First-principles data

tetragonal lanthanum palladium bismuth arsenide La₂Pd₄BiAs₃ [P4̄m2] by DFT (r2SCAN) => density of states at the Fermi energy including spin-orbit interaction 0.56 per eV per atom
monoclinic Ba₄GaI₂Br [P2/m] by r²SCAN+rVV10 => Ba 5d contribution to N(EF) in states per eV per Ba atom 0.51, Ga 4s contribution to N(EF) in states per eV per Ga atom 0.003, Ga 4p contribution to N(EF) in states per eV per Ga atom 0.69, I 5p contribution to N(EF) in states per eV per I atom 0.023, Br 4p contribution to N(EF) in states per eV per Br atom 0.015
trigonal cesium magnesium molybdenum chloride CsMgMoCl₆ [P312] by r²SCAN+U+rVV10 shifted to the HSE06 gap => no(589 nm) 1.76, nc(589 nm) 1.75
monoclinic Bi₃SbSe₆ [P2₁/m] by r²SCAN+rVV10 => electron effective mass along b 0.12 m_e, conduction-band effective mass at 8° from [101] 0.63 m_e, conduction-band effective mass at 9° from [101̄] 0.96 m_e
tetragonal ScHfIrAu intermetallic [P4mm] by DFT (r2SCAN) => CIELAB lightness 73, a* coordinate in CIELAB color space 4, b* value 20, CIELAB chroma C* 21
tetragonal Ba₂Au₄Ga₃Bi intermetallic [P4̄m2] by DFT (r2SCAN) => volume-normalized absorption cross section of a small nanosphere in water (400–700 nm) 21 μm²/μm³, volume-normalized absorption cross section of a small nanosphere in water (700–1350 nm) 5.3 μm²/μm³
hexagonal La₂Au₃Al₆ intermetallic [P6̄2m] by DFT (r2SCAN) => reflectance at 450 nm 50 %, reflectance at 550 nm 51 %, reflectance at 633 nm 48 %, reflectance at 650 nm 47 %
orthorhombic Rb₆H₄S [Cmcm] by r²SCAN+rVV10 => electron effective mass along a 1.2 m_e, electron m* (∥ c) 1.2 m_e, electron effective mass along b 3.3 m_e
Na3Y3NpS8 [R-3m] by DFT (r2SCAN) => maximum spin moment within an atomic sphere 2.93 μB
monoclinic sodium manganese chloride Na₃MnCl₆ [P2₁/c] by r²SCAN+U => manganese electric field gradient (Vzz) -4.12 ×10²¹ V/m², (Vxx − Vyy)/Vzz at the Mn site 0.11, magnitude of the Mn quadrupole coupling constant 32.8 MHz, highest zero-field quadrupole resonance frequency of the Mn nuclei 9.83 MHz
NaAg2RhCl8 [P-1] by r²SCAN+rVV10 => formation energy -0.94 eV/atom
monoclinic thorium neptunium nitride Th₂NpN₅ [C2/c] by r²SCAN shifted to the HSE06 gap + SOC => long-wavelength refractive index 2.97, electronic contribution to the dielectric constant 8.81, refractive index at a wavelength of 589 nm 3.36, birefringence Δn at long wavelengths 0.162, Δn at 589 nm 0.202, photon energy at which the direct absorption coefficient reaches 1 μm⁻¹ 1.69 eV
hexagonal Ti₄AsN₃ [P6₃/mmc] by DFT (r2SCAN) => unscreened intraband plasma energy 2.80 eV, lowest plasmon frequency 16.13 eV, −ε′/ε″ (633 nm) 0.72, total solar absorptance of an opaque surface 34 %, visible light transmission (VLT) through a 10 nm film 28 %, width of the energy range where the principal components of Re ε differ in sign 0.00 eV
monoclinic La₂NSeF [C2/m] by DFT (r2SCAN) => E_above_hull 16 meV per atom, cohesive energy per atom 5.92 eV/atom, crystallographic density Dx 5.85 g/cm3
monoclinic C₁₂H₁₉Cl₃O₂ [P2₁] by r²SCAN+rVV10 => calculated Eg 4.74 eV
orthorhombic Y₂Co₃Al₉ intermetallic [Cmcm] by DFT (r2SCAN) => Bader volume averaged over Y sites 15.1 Å³, Bader volume averaged over Co sites 27.2 Å³, Bader volume averaged over Al sites 11.7 Å³
orthorhombic scandium zirconium rhodium silicide Sc₂ZrRh₃Si₃ [Amm2] by DFT (r2SCAN) => volume-normalized absorption cross section of a small nanosphere in water (400–700 nm) 13 μm²/μm³, volume-normalized absorption cross section of a small nanosphere in water (700–1350 nm) 5.5 μm²/μm³
orthorhombic Sc₃RhInGa₂Ge₂ [Amm2] by DFT (r2SCAN) => ε1 at 633 nm 11, imaginary part of the relative permittivity at 633 nm 20
monoclinic RbK₃Sb₂O₅ [Cm] by DFT (r2SCAN) => volume per atom 21.9 Å3/atom
monoclinic thallium ytterbium sulfide Tl₃YbS₃ [P2₁/m] by r²SCAN+rVV10 => absolute value of the spin moment μS at the Yb site (SOC included) 0.65 μB
orthorhombic yttrium palladium germanide Y₄PdGe₈ [Pmm2] by DFT (r2SCAN) => palladium electric field gradient (Vzz) 1.55 ×10²¹ V/m², (Vxx − Vyy)/Vzz at the Pd site 0.97, magnitude of the Pd quadrupole coupling constant 24.7 MHz, highest zero-field quadrupole resonance frequency of the Pd nuclei 6.56 MHz
cubic ScMgPtAg intermetallic [F4̄3m] by DFT (r2SCAN) => DOS at the Fermi level 0.54 per eV per atom
monoclinic HfSnSi₂O₇ [C2] by r²SCAN shifted to the HSE06 gap => principal index of refraction at λ = 589 nm with vibration direction 22° from c 1.94, index of refraction along b at a wavelength of 589 nm 1.98, 589 nm refractive index along an indicatrix axis inclined at 11° to a 2.02
CuSn4 [P4/mmm] by DFT (r2SCAN) => CIELAB lightness 95, a* coordinate in CIELAB color space -1, b* value 1, CIELAB chroma C* 1